When BaRu₃Ni₂ in P6/mmm, hexagonal is calculated with GGA-PBEsol, the elastic tensor component C33 is 260.9 GPa, the elastic tensor component C44 is 62.17 GPa and the isotropic Poisson ratio (VRH) is 0.404.
We ran r2SCAN meta-GGA on TlInF₆ in R3̄, rhombohedral and found that its elastic tensor component C33 is 68.36 GPa, its elastic tensor component C44 is 34.66 GPa, its isotropic Poisson ratio (VRH) is 0.231, its longitudinal acoustic velocity (polycrystalline average) is 2.893 km/s, its polycrystalline transverse sound velocity is 1.712 km/s and its Θ_D (elastic) is 228.9 K.
When TiNbInC in P3̄m1, trigonal is calculated with GGA-PBEsol, the elastic tensor component C33 is 277.1 GPa, the elastic tensor component C44 is 104.3 GPa, the isotropic Poisson ratio (VRH) is 0.219, the longitudinal acoustic velocity (polycrystalline average) is 6.382 km/s, the polycrystalline transverse sound velocity is 3.828 km/s and the Θ_D (elastic) is 510.4 K.
When CsAgCdSe₂ in I4̄m2, tetragonal is calculated with BLYP, the elastic tensor component C33 is 27.50 GPa, the elastic tensor component C44 is 5.53 GPa, the isotropic Poisson ratio (VRH) is 0.311, the longitudinal acoustic velocity (polycrystalline average) is 2.381 km/s, the polycrystalline transverse sound velocity is 1.246 km/s and the Θ_D (elastic) is 129.4 K.
We ran r2SCAN meta-GGA on VMoPd8 in P4/m (on the lattice of VMoNi8) and found that its elastic tensor component C33 is 890.1 GPa, its elastic tensor component C44 is 333.3 GPa, its isotropic Poisson ratio (VRH) is 0.365, its longitudinal acoustic velocity (polycrystalline average) is 8.240 km/s, its polycrystalline transverse sound velocity is 3.795 km/s and its Θ_D (elastic) is 571.4 K.
When zinc hexafluorostannate in R3̄, rhombohedral is calculated with GGA-PBEsol, the elastic tensor component C33 is 77.50 GPa, the elastic tensor component C44 is 39.08 GPa, the isotropic Poisson ratio (VRH) is 0.106, the longitudinal acoustic velocity (polycrystalline average) is 3.505 km/s, the polycrystalline transverse sound velocity is 2.327 km/s and the Θ_D (elastic) is 317.9 K.
We ran HSE06 hybrid DFT on LiGeBiTe3 in P3m1 and found that its elastic tensor component C33 is 46.14 GPa, its elastic tensor component C44 is 8.04 GPa, its isotropic Poisson ratio (VRH) is 0.302, its longitudinal acoustic velocity (polycrystalline average) is 2.853 km/s, its polycrystalline transverse sound velocity is 1.518 km/s and its Θ_D (elastic) is 164.9 K.
When Hf₂NbGa₂ in P4/mbm, tetragonal is calculated with GGA-PBEsol, the elastic tensor component C33 is 206.7 GPa, the elastic tensor component C44 is 111.2 GPa, the isotropic Poisson ratio (VRH) is 0.247, the longitudinal acoustic velocity (polycrystalline average) is 4.917 km/s, the polycrystalline transverse sound velocity is 2.848 km/s and the Θ_D (elastic) is 359.7 K.
We ran rev-vdW-DF2 on W₂SSeTe₂ in P3m1, trigonal and found that its elastic tensor component C33 is 49.87 GPa, its elastic tensor component C44 is 17.23 GPa and its isotropic Poisson ratio (VRH) is 0.197.
When 1T-zirconium(IV) selenide in P3̄m1, trigonal (under 0.5 GPa) is calculated with optB88-vdW, the elastic tensor component C33 is 47.27 GPa, the elastic tensor component C44 is 12.25 GPa and the isotropic Poisson ratio (VRH) is 0.239.
When Ti₃Mo₂Cu in P4/mmm, tetragonal is calculated with r2SCAN meta-GGA, the elastic tensor component C33 is 237.7 GPa, the elastic tensor component C44 is 9.40 GPa and the isotropic Poisson ratio (VRH) is 0.425.
When Zr₂AlO in P6₃/mmc, hexagonal is calculated with GGA-PBEsol, the elastic tensor component C33 is 235.0 GPa, the elastic tensor component C44 is 100.2 GPa, the isotropic Poisson ratio (VRH) is 0.276, the longitudinal acoustic velocity (polycrystalline average) is 6.532 km/s, the polycrystalline transverse sound velocity is 3.635 km/s and the Θ_D (elastic) is 481.1 K.
When Ca₄SbAsBr₂ in I4̄m2, tetragonal is calculated with GGA-PBEsol, the elastic tensor component C33 is 37.32 GPa, the elastic tensor component C44 is 16.33 GPa, the isotropic Poisson ratio (VRH) is 0.238, the longitudinal acoustic velocity (polycrystalline average) is 3.999 km/s, the polycrystalline transverse sound velocity is 2.345 km/s and the Θ_D (elastic) is 252.8 K.
When CaTiH4 in R-3m is calculated with HISS, the elastic tensor component C33 is 200.8 GPa, the elastic tensor component C44 is 68.12 GPa, the isotropic Poisson ratio (VRH) is 0.216, the longitudinal acoustic velocity (polycrystalline average) is 7.868 km/s, the polycrystalline transverse sound velocity is 4.737 km/s and the Θ_D (elastic) is 743.3 K.
When BaCuZnGe2 in I-4m2 is calculated with HSE12, the elastic tensor component C33 is 109.8 GPa, the elastic tensor component C44 is 61.10 GPa, the isotropic Poisson ratio (VRH) is 0.201, the longitudinal acoustic velocity (polycrystalline average) is 4.413 km/s, the polycrystalline transverse sound velocity is 2.699 km/s and the Θ_D (elastic) is 322.0 K.
When HfTiPd₂Ge₄ in P4mm, tetragonal is calculated with GGA-PBEsol, the elastic tensor component C33 is 203.8 GPa, the elastic tensor component C44 is 77.64 GPa, the isotropic Poisson ratio (VRH) is 0.281, the longitudinal acoustic velocity (polycrystalline average) is 4.908 km/s, the polycrystalline transverse sound velocity is 2.710 km/s and the Θ_D (elastic) is 356.6 K.
We ran GGA-PBEsol on NaSbSe2 in R-3m and found that its elastic tensor component C33 is 53.55 GPa, its elastic tensor component C44 is 23.12 GPa, its isotropic Poisson ratio (VRH) is 0.256, its longitudinal acoustic velocity (polycrystalline average) is 3.763 km/s, its polycrystalline transverse sound velocity is 2.155 km/s and its Θ_D (elastic) is 242.6 K.
When Nb2WMoCo8 in P3m1 is calculated with GGA-PBEsol, the elastic tensor component C33 is 478.5 GPa, the elastic tensor component C44 is 92.52 GPa, the isotropic Poisson ratio (VRH) is 0.308, the longitudinal acoustic velocity (polycrystalline average) is 6.402 km/s, the polycrystalline transverse sound velocity is 3.372 km/s and the Θ_D (elastic) is 491.5 K.
We ran HSE06 hybrid DFT on MgSnH₆ in R3̄, rhombohedral and found that its elastic tensor component C33 is 63.92 GPa, its elastic tensor component C44 is 30.92 GPa, its longitudinal acoustic velocity (polycrystalline average) is 4.177 km/s, its polycrystalline transverse sound velocity is 2.882 km/s and its Θ_D (elastic) is 420.8 K.
When BaSrO₂ in P4/mmm, tetragonal is calculated with DFT-LDA, the elastic tensor component C33 is 176.6 GPa, the elastic tensor component C44 is 42.25 GPa, the isotropic Poisson ratio (VRH) is 0.279, the longitudinal acoustic velocity (polycrystalline average) is 5.208 km/s, the polycrystalline transverse sound velocity is 2.883 km/s and the Θ_D (elastic) is 362.4 K.
We ran r2SCAN meta-GGA on Cr₂FeN in P6₃/mmc, hexagonal and found that its elastic tensor component C33 is 579.3 GPa, its elastic tensor component C44 is 93.83 GPa, its isotropic Poisson ratio (VRH) is 0.306, its longitudinal acoustic velocity (polycrystalline average) is 7.942 km/s, its polycrystalline transverse sound velocity is 4.202 km/s and its Θ_D (elastic) is 659.3 K.
When MgCdTe₂ in P4̄m2, tetragonal is calculated with GGA-PBEsol, the elastic tensor component C33 is 48.67 GPa, the elastic tensor component C44 is 17.71 GPa, the isotropic Poisson ratio (VRH) is 0.352, the longitudinal acoustic velocity (polycrystalline average) is 3.408 km/s, the polycrystalline transverse sound velocity is 1.628 km/s and the Θ_D (elastic) is 169.0 K.
We ran HSE06 hybrid DFT on Ba2RuCdN in P4/mmm and found that its elastic tensor component C33 is 269.1 GPa, its elastic tensor component C44 is 22.83 GPa, its isotropic Poisson ratio (VRH) is 0.280, its longitudinal acoustic velocity (polycrystalline average) is 3.887 km/s, its polycrystalline transverse sound velocity is 2.150 km/s and its Θ_D (elastic) is 240.7 K.
When Mo₃Ru₂Cu₃ in R32, rhombohedral is calculated with HSE06 hybrid DFT, the elastic tensor component C33 is 307.4 GPa, the elastic tensor component C44 is 67.71 GPa, the isotropic Poisson ratio (VRH) is 0.338, the longitudinal acoustic velocity (polycrystalline average) is 5.646 km/s, the polycrystalline transverse sound velocity is 2.794 km/s and the Θ_D (elastic) is 389.3 K.
We ran GGA-PBEsol on La5As4Bi in I4/mmm and found that its elastic tensor component C33 is 161.9 GPa, its elastic tensor component C44 is 24.98 GPa, its isotropic Poisson ratio (VRH) is 0.257, its longitudinal acoustic velocity (polycrystalline average) is 4.194 km/s, its polycrystalline transverse sound velocity is 2.398 km/s and its Θ_D (elastic) is 255.7 K.
When dicesium cerium hexachloride in P3̄m1, trigonal is calculated with r2SCAN meta-GGA, the elastic tensor component C33 is 23.30 GPa, the elastic tensor component C44 is 6.20 GPa, the isotropic Poisson ratio (VRH) is 0.287, the longitudinal acoustic velocity (polycrystalline average) is 2.682 km/s, the polycrystalline transverse sound velocity is 1.466 km/s and the Θ_D (elastic) is 151.7 K.
We ran GGA-PBEsol on TlIn₄I₅ in R3̄m, rhombohedral and found that its elastic tensor component C33 is 21.60 GPa, its elastic tensor component C44 is 15.53 GPa, its isotropic Poisson ratio (VRH) is 0.321, its longitudinal acoustic velocity (polycrystalline average) is 2.257 km/s, its polycrystalline transverse sound velocity is 1.158 km/s and its Θ_D (elastic) is 113.2 K.
When Hf₃Nb₂C₃N₂ in I4/mmm, tetragonal is calculated with GGA-PBEsol, the elastic tensor component C33 is 592.9 GPa, the elastic tensor component C44 is 158.2 GPa, the isotropic Poisson ratio (VRH) is 0.224, the longitudinal acoustic velocity (polycrystalline average) is 6.886 km/s, the polycrystalline transverse sound velocity is 4.107 km/s and the Θ_D (elastic) is 600.7 K.
We ran r2SCAN meta-GGA on Sc₅HfLi₄ in P4/mmm, tetragonal and found that its elastic tensor component C33 is 35.53 GPa, its elastic tensor component C44 is 26.96 GPa, its isotropic Poisson ratio (VRH) is 0.319, its longitudinal acoustic velocity (polycrystalline average) is 4.208 km/s, its polycrystalline transverse sound velocity is 2.168 km/s and its Θ_D (elastic) is 258.9 K.
We ran GGA-PBEsol on Co₂PtAl₄ in R3̄m, rhombohedral and found that its elastic tensor component C33 is 278.3 GPa, its elastic tensor component C44 is 90.85 GPa, its isotropic Poisson ratio (VRH) is 0.253, its longitudinal acoustic velocity (polycrystalline average) is 6.248 km/s, its polycrystalline transverse sound velocity is 3.592 km/s and its Θ_D (elastic) is 500.4 K.
When Ga2Al2As3Sb in R3m (on the lattice of Ga2Al2P3Sb) is calculated with GGA-PBEsol, the elastic tensor component C33 is 164.2 GPa, the elastic tensor component C44 is 30.87 GPa, the isotropic Poisson ratio (VRH) is 0.324, the longitudinal acoustic velocity (polycrystalline average) is 5.316 km/s, the polycrystalline transverse sound velocity is 2.710 km/s and the Θ_D (elastic) is 321.2 K.
We ran HSE06 hybrid DFT on Zn3BeN2O in P4/mmm and found that its elastic tensor component C33 is 285.3 GPa, its elastic tensor component C44 is 32.58 GPa, its isotropic Poisson ratio (VRH) is 0.365, its longitudinal acoustic velocity (polycrystalline average) is 6.099 km/s, its polycrystalline transverse sound velocity is 2.814 km/s and its Θ_D (elastic) is 435.6 K.